First-principles data

## decomposition of the NO adsorbate to N and O adatoms on silicon-terminated TaSi2(10-12)
harmonic transition-state theory on r²SCAN+rVV10//rev-vdW-DF2 results
remark: the same calculation in rev-vdW-DF2 missed its lab check on barriers; the surface itself rearranges
log10 of the forward rate constant in s⁻¹ (200 °C): 10.0
log10 of the forward rate constant in s⁻¹ (300 °C): 10.5
log10 of the forward rate constant in s⁻¹ (400 °C): 10.9
log10 of the backward rate constant in s⁻¹ (300 °C, per site at unit coverages): -20.1

## rutile TiO2 (P42/mnm), Fe on Ti's site, charge +1, spin 3/2, about C2v symmetry, nucleus: Ti with 6 O at 1.92 to 2.02 Å, 2.94 Å from the atom with the most spin, mean of 2 alike
PBEsol on HSE06 geometries results
remark: hardly checked against measurements for such a metal; this charge is never the stable one; the ground state is unsure
isotropic ⁴⁷Ti hyperfine coupling a: -3.19 MHz
axial ⁴⁷Ti hyperfine coupling b (A∥ = a + 2b): -0.55 MHz

## clean W(110) surface, reaction HfCp(NMe2)3 → C11H22HfN3* + H* (by C-H scission; HfCp(NMe2)3 = (cyclopentadienyl)tris(dimethylamido)hafnium) at a full inhibitor layer of butanethiol (bound by BuSH → C4H9* + S* + ½ H2; 2.7 per nm²), 1.48 nm² surface unit cell, gas-phase pressure of 10 Pa
transition-state theory on rev-vdW-DF2//r²SCAN+rVV10 results
remark: not checked against measurements; an unconfirmed saddle; the inhibitors move aside, over an unknown barrier; with estimated vibrations
Arrhenius activation energy of the reaction from the adsorbed state (250 °C): 1.38 eV
log10 of the rate constant of the reaction from the adsorbed state in s⁻¹ (250 °C): -5.1
log10 of the reverse rate constant in s⁻¹ (250 °C): 3.6
log10 of the reaction probability per collision (250 °C): -17.5

## gaseous MoF2⁻, sextet, anion of: molybdenum difluoride
ωB97M-V//ωB97X-D3(BJ) results
remark: a ground state's spin is unsure
electronic energy of the quartet relative to the sextet: 0.10 eV

## bare Si0.75Ge0.25(001)-2×1 surface, epitaxially strained to silicon (−1.0%), reaction GeH4(g) → GeH3* + H* (dissociative adsorption; GeH3 goes to the Ge atom and H to the Si atom) at the two atoms of one dimer (bare Si and bare Ge), slab model with a 2.36 nm² lateral cell
transition-state theory on r²SCAN+rVV10 results
remark: this method missed its lab check on barriers; one random arrangement of the alloy; other bonds change too
log10 of the rate of crossing the barrier in s⁻¹ (from the gas at 1 Torr, per free site, 400 °C): 3.3
log10 of the rate of crossing the barrier in s⁻¹ (from the gas at 1 Torr, per free site, 600 °C): 3.3
log10 of the rate of crossing the barrier in s⁻¹ (from the gas at 1 Torr, per free site, 800 °C): 3.4
log10 of the rate of crossing the barrier in s⁻¹ (from the gas at 1 Torr, per free site, 1000 °C): 3.5
log10 of the rate constant of crossing the barrier in s⁻¹ (from the adsorbed state, 400 °C): 9.6
log10 of the rate constant of crossing the barrier in s⁻¹ (from the adsorbed state, 600 °C): 10.3

## corundum-type Ga2O3, iron interstitial, charge state +2, 4 unpaired electrons, free-carrier scattering neglected, defect concentration 1 × 10²⁰ cm⁻³, directionally averaged
PBEsol (partly with r²SCAN force constants) + T-matrix and Boltzmann transport results
remark: the same calculation in r2SCAN missed its lab check on dopants that give free carriers; the defect's scattering is probably a little low; leaves out scattering by the defect's spin or reorientation
lattice thermal conductivity at 300 K (free paths limited by boundaries to 20 nm): 4.74 W/(m K)
lattice thermal conductivity at 300 K (free paths limited by boundaries to 100 nm): 6.70 W/(m K)
lattice thermal conductivity at 300 K (free paths limited by boundaries to 1000 nm): 9.53 W/(m K)

## α-quartz SiO2 (P3221), interstitial Si, charge +1, spin 1/2, about C1 symmetry, nucleus: O with 2 Si at 1.60 to 1.64 Å, 2.78 Å from the atom with the most spin
PBEsol on HSE06 geometries results
remark: the state is in doubt
isotropic ¹⁷O hyperfine coupling a: -33.3 MHz
axial ¹⁷O hyperfine coupling b (A∥ = a + 2b): -7.41 MHz
quadrupole coupling eQVzz/h of ¹⁷O: -5.03 MHz
net spin on the atom (in its Voronoi cell): 0.068 electrons

## reaction Mo(CH2CHCH2)Cp(CO)2* → MoCp(CO)2* + CH2CHCH2* on Mo(110) precovered with 1.7 CH2CHCH2 per nm², slab area 1.75 × 10⁻¹⁴ cm² per cell
harmonic transition-state theory on r²SCAN+rVV10//rev-vdW-DF2 results
remark: the same calculation in rev-vdW-DF2 missed its lab check on clean surfaces' barriers; an adsorbed state may be short-lived; may be too fast, as any rise to the separated fragments isn't counted
log10 of the forward rate constant in s⁻¹ (200 °C): 10.7
log10 of the forward rate constant in s⁻¹ (300 °C): 11.3
log10 of the forward rate constant in s⁻¹ (400 °C): 11.7

## reduction half-reaction [CoCl2(H2O)4]⁺ + e⁻ → [CoCl2(H2O)4] in water
r²SCAN-D4/SMD//B3LYP-D4 with 12 explicit outer waters results
remark: the method's mean absolute error on like measurements is 0.30 V
standard reduction potential vs SHE: 1.08 V

## diamond-cubic Ge, substitutional platinum atom, spin magnetic moments of 0 and 1 μB in charge states 0 and -1, respectively
HSE06 results
remark: the spin is unsure; such values missed their lab check
relaxation energy (charge 0, from the geometry of charge -1): 0.15 eV
Huang Rhys factor (charge 0, from the geometry of charge -1): 17
effective phonon energy (charge 0, along the 0/-1 configuration coordinate): 9 meV
relaxation energy (charge -1, from the geometry of charge 0): 0.11 eV
Huang Rhys factor (charge -1, from the geometry of charge 0): 15
effective phonon energy (charge -1, along the 0/-1 configuration coordinate): 7 meV

## Al(CH3)2 + NH3 abstraction channel of the gas-phase AlH(CH3)2 + NH2 reaction
transition-state theory with Eckart tunneling on PBE0-D3(BJ)//ωB97X-D3(BJ) results
remark: in ωB97M-V at 300 °C it's limited by collisions, so only an upper bound; overstated, as the saddle lies below the reactants
log10 of the rate constant in cm³ molecule⁻¹ s⁻¹ (100 °C, high-pressure limit): -9.2
log10 of the rate constant in cm³ molecule⁻¹ s⁻¹ (200 °C, high-pressure limit): -9.2
log10 of the rate constant in cm³ molecule⁻¹ s⁻¹ (300 °C, high-pressure limit): -9.1
log10 of the rate constant in cm³ molecule⁻¹ s⁻¹ (400 °C, high-pressure limit): -9.1

## 2H-AlN, potassium interstitial, at the lowest point of the migration energy curve
r2SCAN results
remark: depends on the cell's size; a rival form or path lies close; not checked against measurements
lowest principal value of the elastic dipole (positive if it expands the crystal) (charge +1, Fermi level at the valence band top): 13.8 eV
middle principal value of the elastic dipole (positive if it expands the crystal) (charge +1, Fermi level at the valence band top): 13.8 eV
highest principal value of the elastic dipole (positive if it expands the crystal) (charge +1, Fermi level at the valence band top): 45.2 eV